Simulation summary

Within BLYP, hexagonal MgHfHg6 (space group P-6m2) is found to have an average DOS within approximately ±0.2 eV of the Fermi level of 0.500 states/eV per atom. Within vdW-DF-C09, rhombohedral Zr4WC5 (space group R-3m) (-1% isotropic strain within the (0001) plane) is found to have an average DOS within approximately ±0.2 eV of the Fermi level of 0.238 states/eV per atom, an energy relative to the unstrained structure of 3.691 meV per atom and an average in-plane stress (tensile positive) of -5.227 GPa. tetragonal KCuCrN2 (space group P-4m2) was studied in DFT (PBE), where its average DOS within approximately ±0.2 eV of the Fermi level equals 0.301 states/eV per atom, its DOS spin polarization near E_F equals 96.74 % and its highest spin moment of any atom equals 2.384 Bohr magnetons. monoclinic TaWS2Se2 (space group C2/m) was studied in DFT (LDA), where its average DOS within approximately ±0.2 eV of the Fermi level equals 0.497 states/eV per atom. orthorhombic Hf2Zr2CN3 (space group Imm2) (+2% isotropic strain within the (010) plane) was studied in DFT (r2SCAN), where its average DOS within approximately ±0.2 eV of the Fermi level equals 0.257 states/eV per atom. monoclinic PdPtNi2O4 (space group C2/m) was studied in DFT (LDA), where its average DOS within approximately ±0.2 eV of the Fermi level equals 0.674 states/eV per atom. orthorhombic titanium nitride bromide (space group Cmmm) (at 6 GPa) was studied in DFT (PBE), where its average DOS within approximately ±0.2 eV of the Fermi level equals 0.264 states/eV per atom. Within DFT (PBE), Zr5CN4 (space group R-3m) is found to have an average DOS within approximately ±0.2 eV of the Fermi level of 0.338 states/eV per atom. trigonal titanium disulfide (space group P-3m1) (+1.5% isotropic strain within the (0001) plane) was studied in r2SCAN+rVV10 (remark: doubtful), where its average DOS within approximately ±0.2 eV of the Fermi level equals 0.083 states/eV per atom. monoclinic Ni3PdSi4 (space group Pm) was studied in DFT (LDA), where its average DOS within approximately ±0.2 eV of the Fermi level equals 0.285 states/eV per atom. An atomically thin sheet of WReS4 (+2% uniaxial strain along the shortest lattice vector, other dimensions fixed) was studied in DFT (LDA), where its average DOS within approximately ±0.2 eV of the Fermi level equals 0.533 states/eV per atom, its energy relative to the unstrained structure equals 3.322 meV per atom and its uniaxial stress as force per unit width (positive for tension) equals 1.831 N/m. Within rSCAN, hexagonal indium nitride (space group P-6m2) (remark: doubtful) is found to have an average DOS within approximately ±0.2 eV of the Fermi level of 0.083 states/eV per atom. monoclinic RuPdNi2Ge4 (space group Pm) was studied in BLYP, where its average DOS within approximately ±0.2 eV of the Fermi level equals 0.520 states/eV per atom. Within DFT (PBE), monoclinic TaNbAsP (space group Cm) is found to have an average DOS within approximately ±0.2 eV of the Fermi level of 0.160 states/eV per atom. Within GFN1-xTB (tight binding), orthorhombic Si2CGe (space group Pmn21) (shear strain of +2.4% between the [001] and [010] directions) is found to have an average DOS within approximately ±0.2 eV of the Fermi level of 0.059 states/eV per atom, an energy relative to the unstrained structure of 2.691 meV per atom and a σ_shear of 2.220 GPa. orthorhombic Re3B (space group Cmcm) ([100] axis strained uniaxially by -0.5%) was studied in DFT (PBEsol), where its average DOS within approximately ±0.2 eV of the Fermi level equals 0.539 states/eV per atom, its energy relative to the unstrained structure equals 0.412 meV per atom and its σ (uniaxial, tension positive) equals -2.240 GPa.